HSE06 hybrid DFT gives a neutral magnesium-site vacancy in BaMgZn₂Al₂ (P-3m1, no. 164) (24-atom simulation cell, with respect to the elemental phases) (remark: doubtful: it includes the strain energy of another functional's geometry) a formation energy E_f of 1.09 eV. DFT-LDA gives a neutral As vacancy in Zr4Sb2AsP (P-3m1) (32-atom cell, from the pure elements) (remark: doubtful: it includes the strain energy of another functional's geometry) a formation energy E_f of 4.86 eV. r2SCAN+SOC predicts that a neutral P interstitial in BaPdP (P213) (24-atom cell, from the pure elements) (remark: doubtful: it includes the strain energy of another functional's geometry) has a formation energy E_f of 1.43 eV. MACE-MPA-0 (machine-learned potential) predicts that the neutral chlorine self-interstitial in LiBaInCl₆ (P312, no. 149) (27-atom simulation cell, with respect to the elemental phases) has a formation energy E_f of 0.26 eV. DFT (PBEsol) predicts that a neutral Ge vacancy (site 1 of 4) in Sn3Ge4S3Te4 (Cm) (42-atom cell, from the pure elements) has a formation energy E_f of 0.49 eV. rSCAN gives a neutral iridium-site vacancy in Ba₂IrO₄ (I4/mmm, no. 139) (35-atom simulation cell, with respect to the elemental phases) (remark: doubtful: it includes the strain energy of another functional's geometry) a formation energy E_f of 1.45 eV. r2SCAN meta-GGA gives a neutral tantalum-on-molybdenum antisite in Ta₇Mo (Pmmm, no. 47) (32-atom supercell, Mo-rich conditions) a formation energy E_f of 0.50 eV. r2SCAN meta-GGA gives a neutral indium-site vacancy in In₂GaAl₄P₇ (Imm2, no. 44) (28-atom simulation cell, with respect to the elemental phases) a formation energy E_f of 4.65 eV. PET-OMat-S (machine-learned potential) gives a neutral Hg vacancy (site 3 of 3) in BeCdHg6Se8 (P-42m) (32-atom cell, from the pure elements) a formation energy E_f of 1.66 eV. r2SCAN meta-GGA gives neutral interstitial argon in skutterudite RhP₃ (32-atom supercell, Rh-rich conditions) a formation energy E_f of 1.24 eV. r2SCAN+D3(BJ) predicts that a neutral rubidium-site vacancy in RbLuO₂ (P6₃/mmc, no. 194) (32-atom simulation cell, with respect to the elemental phases) has a formation energy E_f of 3.25 eV. PET-OMat-S (machine-learned potential) gives a neutral gallium-site vacancy (site 2 of 7) in Ga₇P₃AsSb₃ (P1, no. 1) (42-atom simulation cell, with respect to the elemental phases) a formation energy E_f of 2.18 eV. r2SCAN meta-GGA gives a neutral oxygen-site vacancy (next to 1 Mg and 5 Zn) in ordered Mg₀.₂₅Zn₀.₇₅O (Cmmm, no. 65) (32-atom simulation cell, with respect to the elemental phases) a formation energy E_f of 4.99 eV. r2SCAN+D3(BJ) gives a neutral bismuth-site vacancy (site 1 of 2) in KBi₂SbO₆ (R3, no. 146) (40-atom simulation cell, with respect to the elemental phases) a formation energy E_f of 4.95 eV. HSE06 hybrid DFT gives a neutral antimony-on-hafnium antisite (3-fold site) in Hf₃C₂Sb (P6₃/mmc, no. 194) (48-atom simulation cell, with respect to the elemental phases) (remark: doubtful: it includes the strain energy of another functional's geometry) a formation energy E_f of 5.05 eV. r2SCAN meta-GGA predicts that a neutral vanadium-site vacancy in SrAlVO₅ (C2/c, no. 15) (32-atom simulation cell, with respect to the elemental phases) has a formation energy E_f of 12.95 eV. DFT (PBEsol) gives a neutral Hf-on-As antisite (next to 2 Hf, 4 Pd and 2 Ti) in Hf2TiPd4As4 (P1) (33-atom cell, from the pure elements) a formation energy E_f of 0.83 eV. rVV10 predicts that a neutral antimony-on-sulfur antisite in SbSBr (Pnma, no. 62) (24-atom simulation cell, with respect to the elemental phases) has a formation energy E_f of 1.96 eV. HSE06+D3(BJ) predicts that a neutral S-on-Ga antisite in Mg2Ga2S5 (P-3m1) (36-atom cell, from the pure elements) (remark: doubtful: it includes the strain energy of another functional's geometry) has a formation energy E_f of 4.08 eV. DFT (PBEsol) gives a neutral Li interstitial in ScWF6 (Fm-3m) (32-atom cell, from the pure elements) a formation energy E_f of 0.57 eV. r2SCAN+SOC gives a neutral antimony-site vacancy (next to 2 Ba, 3 Ga and 1 Sn) in BaGaSnSb₃ (P2₁/m, no. 11) (24-atom simulation cell, with respect to the elemental phases) (remark: doubtful: it includes the strain energy of another functional's geometry) a formation energy E_f of 1.65 eV. rev-vdW-DF2 gives a neutral Se vacancy in BaSeS (Cmcm) (30-atom cell, from the pure elements) (remark: doubtful: it includes the strain energy of another functional's geometry) a formation energy E_f of 0.27 eV. HSE06 hybrid DFT gives a neutral niobium-on-aluminum antisite (site 2 of 2) in D022 NbAl₃ (I4/mmm, no. 139) (36-atom supercell, Nb-rich conditions) (remark: doubtful: it includes the strain energy of another functional's geometry) a formation energy E_f of 1.46 eV. r2SCAN meta-GGA gives neutral interstitial hydrogen in ordered Mg₀.₅Hg₀.₅Te (P-4m2, no. 115) (32-atom simulation cell, with respect to the elemental phases) (remark: doubtful) a formation energy E_f of 1.44 eV.